First-principles data

* K1 La1 O6 Sn2 (space group Amm2, no. 38): r²SCAN calculated min. direct gap 2.276 eV